- GaTe, sheet: HSE06@PBE ionization energy 5.64 eV
- Bi$_{2}$Te$_{3}$, freestanding sheet: DFT (LDA) ionization energy 5.60 eV